Calculated properties

Calculations on Ga3Al3AsSb5 [P3m1] with r2SCAN yield an a of 4.300 angstrom and a unit-cell parameter c of 21.04 angstrom.
With r2SCAN, we obtain for Ti2Rh [I4/mmm] an a of 3.052 angstrom and a unit-cell parameter c of 9.819 angstrom. In the lab, Ti2Rh (I4/mmm) shows a = 3.078, c = 9.882 Å (MoSi2 type).
Calculations on a Cu-on-Mg substitution (Cu(Mg)) in ordered Mg0.25Cd0.75S [P3m1] (sublattice concentration 1/4) with r2SCAN yield an a of 4.121 angstrom, a unit-cell parameter c of 13.31 angstrom, an average distance from the dopant site to its 4 nearest neighbors of 2.360 angstrom and a per-atom volume change ΔV/V_0 of -1.278 %.
With HSE06, we obtain for Fe substituting for Ga in chalcopyrite AgGaSe2 [I-42d] (10% Fe) an a of 6.020 angstrom, a unit-cell parameter c of 11.08 angstrom, an average distance from the dopant site to its 4 nearest neighbors of 2.414 angstrom and a per-atom volume change ΔV/V_0 of -0.107 %.
With r²SCAN+rVV10, we obtain for a Se-on-Te substitution (Se(Te)) in 2H-molybdenum ditelluride [P6_3/mmc] (doped with 2.78% selenium) an a of 3.535 angstrom, a unit-cell parameter c of 14.17 angstrom, an average distance from the dopant site to its 3 nearest neighbors of 2.544 angstrom and a per-atom volume change ΔV/V_0 of -0.472 %.
Calculations on Bi substituting for Pb in Na2CdPbO4 [P2/m] (1 in 4) with r2SCAN yield an a of 5.790 angstrom, a unit-cell parameter b of 3.352 angstrom, a unit-cell parameter c of 5.785 angstrom, an average distance from the dopant site to its 6 nearest neighbors of 2.258 angstrom and a per-atom volume change ΔV/V_0 of 0.870 %.
Calculations on Pd5Cu7 [C2/m] with r2SCAN yield an a of 11.11 angstrom, a unit-cell parameter b of 3.720 angstrom, a unit-cell parameter c of 8.392 angstrom and a β angle of the conventional unit cell of 115.9 deg.
Calculations on MgAu2O4 [C2/c] with HSE06 yield an a of 8.055 angstrom, a unit-cell parameter b of 10.26 angstrom and a unit-cell parameter c of 5.695 angstrom.
Calculations on Zr substituting for Y in YScAl2N4 [R3m] (1 in 4) with r2SCAN yield an a of 3.091 angstrom, a unit-cell parameter c of 30.33 angstrom, an average distance from the dopant site to its 6 nearest neighbors of 2.254 angstrom and a per-atom volume change ΔV/V_0 of -1.407 %.
Calculations on a Cd-on-Hg substitution (Cd(Hg)) (site 2 of 2) in ordered Hg0.4Zn0.6Se0.8Te0.2 [Cm] (sublattice concentration 1/6) with r2SCAN yield an a of 7.285 angstrom, a unit-cell parameter b of 4.206 angstrom, a unit-cell parameter c of 17.47 angstrom, an average distance from the dopant site to its 4 nearest neighbors of 2.623 angstrom and a per-atom volume change ΔV/V_0 of -0.158 %.
Calculations on Ac2NOCl [P3m1] with r2SCAN yield an a of 4.232 angstrom and a unit-cell parameter c of 7.555 angstrom.
Calculations on Nb2TiVO8 [Cmmm] with r2SCAN yield an a of 6.581 angstrom, a unit-cell parameter b of 6.679 angstrom, a unit-cell parameter c of 6.063 angstrom, a ρ of 5.142 g/cc, a mean nearest-neighbour (NN) spacing of 1.984 angstrom and an average bond length from O to its 3 closest atoms of 2.005 angstrom.
Calculations on Ti2V2C3N [R-3m] with r2SCAN yield an a of 2.978 angstrom and a unit-cell parameter c of 29.15 angstrom.
With r2SCAN, we obtain for Rb2PdSSe [Imm2] an a of 3.725 angstrom, a unit-cell parameter b of 10.01 angstrom and a unit-cell parameter c of 7.520 angstrom.
Calculations on TiNbCAs [P-3m1] with r2SCAN yield an a of 3.281 angstrom and a unit-cell parameter c of 11.86 angstrom.
Calculations on an In-on-Hg substitution (In(Hg)) (next to 4 Se) in ordered Hg0.375Zn0.625S0.125Se0.875 [Pm] (sublattice concentration 1/6) with r2SCAN yield an a of 8.287 angstrom, a unit-cell parameter b of 4.110 angstrom, a unit-cell parameter c of 12.43 angstrom, an average distance from the dopant site to its 4 nearest neighbors of 2.631 angstrom and a per-atom volume change ΔV/V_0 of 1.143 %.